| Formula | System | Functional | Remark | Result |
|---|---|---|---|---|
| Al0.0625Ga0.9375As/AlAs on GaAs(110) | - | HSE06 + spin-orbit coupling | - | electron barrier from Al0.0625Ga0.9375As into AlAs 0.047 eV; hole barrier from Al0.0625Ga0.9375As into AlAs 0.545 eV; theoretical band gap Eg of Al0.0625Ga0.9375As 1.377 eV; theoretical band gap Eg of AlAs 1.969 eV |
| P63/mmc V2AlC(10-10) on P4/nmm SrTiN2(001) | - | r2SCAN+rVV10 with HSE06 band edges | this method failed a lab check: a barrier's change between two metals on one substrate | n-type SBH 0.14 eV; p-type SBH 1.78 eV |
| Fm-3m CaTe(100) on I-42m Cu2ZnGeS4(001) | - | r2SCAN+rVV10 with HSE06 band edges | - | hole barrier from CaTe into Cu2ZnGeS4 -0.05 eV; electron barrier from Cu2ZnGeS4 into CaTe 0.31 eV |
| film of hexagonal Hf(10-11) on hexagonal InGaO3(10-10) | - | r2SCAN+rVV10 with HSE06 band edges | this method failed a lab check: a barrier's change between two metals on one substrate | n-type SBH 0.03 eV; p-type SBH 3.27 eV |
| crystalline Ru3Al deposited on HfSiO4, interfacial oxygen 2 nm⁻² | - | DFT (r2SCAN) | a learned potential made the glass; this method failed its lab check | effective work function (EWF) 4.846 eV |
| L21 Co2MnAl(100)/cubic SrS(100) | - | r2SCAN+rVV10 | - | shortest nearest-neighbor distance across the interface 2.60 angstrom; interface dipole 1.80 eV |
| TiAl(101) on CaF2(110) (fluorite structure) | - | r2SCAN+rVV10 | this method failed a lab check: a work of adhesion's change between two substrates | ideal work of separation (W_sep) 0.68 J/m^2; interfacial work of adhesion (bounded above by 2γ of the metal) 0.68 J/m^2; equilibrium wetting angle θeq 132 deg |
| film of Ni(111) on A-type sesquioxide-type La2O3(0001) | - | r2SCAN+rVV10 with HSE06 band edges | - | n-type SBH 1.86 eV |
| R-3m CuInO2(11-20) on P-4m2 AlInAs2(112) [zincblende (110)] | - | r2SCAN+rVV10 | - | separation work 1.01 J/m^2; shortest nearest-neighbor distance across the interface 1.74 angstrom; interface dipole -0.84 eV |
| tetragonal CdGeAs2(100)/tetragonal ZnSnAs2(100), coincidence cell 3 | - | r2SCAN+rVV10 | - | distance between the closest film and substrate atoms 2.44 angstrom |
| C in place of Ge or Si at the interface of Si0.5Ge0.5 on Si(001) | 1.69×10¹⁴ per cm² | hybrid DFT (HSE06) | the alloy is an ordered stand-in | substitutional impurity energy in the bulk of the silicon, referenced to the principal interfacial site 0.04 eV; E_rel (substitutional, Si atomic layer 3, main interface site = 0) 0.00 eV; energy difference ΔE (substitutional site in the 2nd Si atomic plane minus main interfacial site) 0.00 eV; energy at the Ge site in bulk Si0.5Ge0.5 relative to the main interface site 0.20 eV |
| tetragonal Sr2TiO4(001)/cubic BaTe(100) | - | r2SCAN+rVV10 with HSE06 band edges | - | hole barrier from Sr2TiO4 into BaTe -1.32 eV; electron barrier from BaTe into Sr2TiO4 0.17 eV |
| sulfur impurity on the arsenic site at the Al(001)/GaAs(001) interface, arsenic-terminated | areal density 1.56 × 10¹⁴ cm⁻² | DFT (r2SCAN) | an idealized interface; this method failed its lab check on Si and Ge | electron injection barrier at the contact 0.14 eV; φB,p 0.82 eV |
| crystalline Rh on amorphous Al2O3 with 4.5 O/nm² between them | - | r2SCAN with HSE06 band edges | a learned potential made the glass; doubtful | p-type SBH 2.663 eV |
| cubic SrZrO3(100)/cubic PbTe(100) | - | r2SCAN+rVV10 | - | separation work 0.67 J/m^2; shortest nearest-neighbor distance across the interface 2.36 angstrom; interface dipole -0.72 eV |
| film of Hf4CuSi4 on 3C-SiC(110) | - | r2SCAN with HSE06 band edges | this method failed its lab check | n-type SBH 0.43 eV; p-type SBH 1.79 eV |